When indium at the silicon position in 3C-silicon carbide (BTE-RTA, T = 300 K, q = -1, n_def = 1e20 cm⁻³, carrier-phonon scattering not included) is calculated with r2SCAN + T-matrix and Boltzmann transport (remark: this method missed its lab check on dopants that give free carriers; the defect's scattering is probably a little low; may not be converged in the phonon mesh), the frequency at which the cumulative κ_L reaches 50% of its total is 2.6 THz and the phonon MFP Λ at κ_cum/κ_L = 50% is 700 nm.
We ran r2SCAN + T-matrix and Boltzmann transport on interstitial Mg in C (space group Fd-3m) (neutral, 1e20 defects/cm³, 300 K, relaxation-time approximation) (remark: this method missed its lab check) and found that its frequency at which the cumulative κ_L reaches 50% of its total is 3.7 THz and its phonon MFP Λ at κ_cum/κ_L = 50% is 2700 nm.
When Fe on Zn's site in ZnInGaO4 (space group R3m) (ordered model, charge +1, 5 unpaired electrons, no free-carrier scattering, 1e20 defects/cm³, 300 K, relaxation-time approximation) is calculated with HSE06 (partly with r2SCAN force constants) + T-matrix and Boltzmann transport (remark: the same calculation in r2SCAN missed its lab check on dopants that give free carriers; the defect's scattering is probably a little low; leaves out scattering by the defect's spin or reorientation; the real, disordered material conducts heat much less well), the frequency at which the cumulative κ_L reaches 50% of its total is 1.8 THz and the phonon MFP Λ at κ_cum/κ_L = 50% is 180 nm.
When interstitial Cu in zinc-blende BP (space group F-43m) (charge +1, no free-carrier scattering, 1e20 defects/cm³, 300 K, relaxation-time approximation) is calculated with HSE06 (partly with r2SCAN force constants) + T-matrix and Boltzmann transport (remark: the same calculation in r2SCAN missed its lab check on dopants that give free carriers), the frequency at which the cumulative κ_L reaches 50% of its total is 6.2 THz and the phonon MFP Λ at κ_cum/κ_L = 50% is 120 nm.
When hydrogen at the oxygen position in wurtzite beryllium oxide (space group P6₃mc) (BTE-RTA, T = 300 K, q = +1, n_def = 1e20 cm⁻³, carrier-phonon scattering not included) is calculated with HSE06 (partly with r2SCAN force constants) + T-matrix and Boltzmann transport (remark: the same calculation in r2SCAN missed its lab check on dopants that give free carriers; the defect's scattering is probably a little low), the frequency at which the cumulative κ_L reaches 50% of its total is 8.1 THz and the phonon MFP Λ at κ_cum/κ_L = 50% is 53 nm.
When the arsenic interstitial in germanium (Ge) (BTE-RTA, T = 300 K, q = -1, n_def = 1e20 cm⁻³, carrier-phonon scattering not included) is calculated with HSE06 (partly with r2SCAN force constants) + T-matrix and Boltzmann transport (remark: the same calculation in r2SCAN missed its lab check on dopants that give free carriers; from a small supercell, whose images affect the defect strongly), the frequency at which the cumulative κ_L reaches 50% of its total is 0.86 THz and the phonon MFP Λ at κ_cum/κ_L = 50% is 1400 nm.
We ran PBEsol (partly with r2SCAN force constants) + T-matrix and Boltzmann transport on titanium at the indium position in indium arsenide (InAs) (BTE-RTA, T = 300 K, q = +1, n_def = 1e20 cm⁻³, carrier-phonon scattering not included) (remark: the same calculation in r2SCAN missed its lab check on dopants that give free carriers; the defect's scattering is probably a little low; the host's gap nearly or wholly closes in this functional) and found that its frequency at which the cumulative κ_L reaches 50% of its total is 0.87 THz and its phonon MFP Λ at κ_cum/κ_L = 50% is 310 nm.
When Pd on Al's site in alpha-Al2O3 (space group R-3c) (charge +1, no free-carrier scattering, 1e20 defects/cm³, 300 K, relaxation-time approximation) is calculated with r2SCAN + T-matrix and Boltzmann transport (remark: this method missed its lab check on dopants that give free carriers; the defect's scattering is probably a little low), the frequency at which the cumulative κ_L reaches 50% of its total is 4.2 THz and the phonon MFP Λ at κ_cum/κ_L = 50% is 48 nm.
When the hydrogen interstitial in aluminum antimonide (AlSb) (BTE-RTA, T = 300 K, q = -1, n_def = 1e20 cm⁻³, carrier-phonon scattering not included) is calculated with PBEsol (partly with r2SCAN force constants) + T-matrix and Boltzmann transport (remark: the same calculation in r2SCAN missed its lab check on dopants that give free carriers; the defect's scattering is probably a little low), the frequency at which the cumulative κ_L reaches 50% of its total is 1.0 THz and the phonon MFP Λ at κ_cum/κ_L = 50% is 680 nm.
When Ca on Ge's site in zinc-blende GeSi (space group F-43m) (ordered model, charge -2, Ca relaxed off the site, no free-carrier scattering, 1e20 defects/cm³, 300 K, relaxation-time approximation) is calculated with HSE06 (partly with r2SCAN force constants) + T-matrix and Boltzmann transport (remark: the same calculation in r2SCAN missed its lab check on dopants that give free carriers; from a small supercell, whose images affect the defect strongly; the real, disordered material conducts heat much less well), the frequency at which the cumulative κ_L reaches 50% of its total is 1.1 THz and the phonon MFP Λ at κ_cum/κ_L = 50% is 930 nm.
We ran PBEsol (partly with r2SCAN force constants) + T-matrix and Boltzmann transport on Na on In's site in zinc-blende InP (space group F-43m) (charge -2, no free-carrier scattering, 1e20 defects/cm³, 300 K, relaxation-time approximation) (remark: the same calculation in r2SCAN missed its lab check on dopants that give free carriers; the defect's scattering is probably a little low) and found that its frequency at which the cumulative κ_L reaches 50% of its total is 0.85 THz and its phonon MFP Λ at κ_cum/κ_L = 50% is 450 nm.
When hydrogen at a substitutional site in silicon (Si) (1E20 defects/cm3 of charge +1, H shifted off its lattice site (interstitial-like, adjacent vacancy), no phonon scattering by carriers, single-mode RTA, 300 K) is calculated with r2SCAN + T-matrix and Boltzmann transport (remark: this method missed its lab check on dopants that give free carriers; rough, as an atom is too loosely held to be harmonic), the frequency at which the cumulative κ_L reaches 50% of its total is 2.3 THz and the phonon MFP Λ at κ_cum/κ_L = 50% is 49 nm.
When Y on Al's site in wurtzite AlN (space group P63mc) (neutral, 1e20 defects/cm³, 300 K, relaxation-time approximation) is calculated with PBEsol (partly with r2SCAN force constants) + T-matrix and Boltzmann transport (remark: the same calculation in r2SCAN missed its lab check), the frequency at which the cumulative κ_L reaches 50% of its total is 6.1 THz and the phonon MFP Λ at κ_cum/κ_L = 50% is 70 nm.
We ran HSE06 (partly with r2SCAN force constants) + T-matrix and Boltzmann transport on the copper interstitial in β-gallium(III) oxide (BTE-RTA, T = 300 K, q = +1, n_def = 1e20 cm⁻³, carrier-phonon scattering not included) (remark: the same calculation in r2SCAN missed its lab check on dopants that give free carriers; the defect's scattering is probably a little low) and found that its frequency at which the cumulative κ_L reaches 50% of its total is 2.1 THz and its phonon MFP Λ at κ_cum/κ_L = 50% is 70 nm.
When magnesium at the zirconium position in monoclinic zirconium dioxide (space group P2₁/c) (BTE-RTA, T = 300 K, q = -2, n_def = 1e20 cm⁻³, carrier-phonon scattering not included) is calculated with r2SCAN + T-matrix and Boltzmann transport (remark: this method missed its lab check on dopants that give free carriers; the defect's scattering is probably a little low; the host's anharmonic force constants fit less well than usual), the frequency at which the cumulative κ_L reaches 50% of its total is 2.8 THz and the phonon MFP Λ at κ_cum/κ_L = 50% is 22 nm.
When Cr on Mg's site in MgO (space group Fm-3m) (charge +1, 3 unpaired electrons, no free-carrier scattering, 1e20 defects/cm³, 300 K, relaxation-time approximation) is calculated with r2SCAN + T-matrix and Boltzmann transport (remark: this method missed its lab check on dopants that give free carriers; the defect's scattering is probably a little low; leaves out scattering by the defect's spin or reorientation), the frequency at which the cumulative κ_L reaches 50% of its total is 6.2 THz and the phonon MFP Λ at κ_cum/κ_L = 50% is 37 nm.